Computed values

Crystal, Symmetry, Case, Method, Remark, "Classical electron trapping barrier from configuration-coordinate potential energy curves, defect charge -3 before capture [eV]", "ΔEb for e⁻ capture (Marcus), initial charge state -3 [eV]"
monoclinic HfO2, P21/c, "Rh on Hf's site, net spin 0 μB at charge -3 and 1 μB at charge -4, in a metastable form at charge -3", r²SCAN, "a lower electronic state was found; one charge is never the lowest (negative U); such barriers missed their lab check, and real ones can be far lower", 0.08, 0.07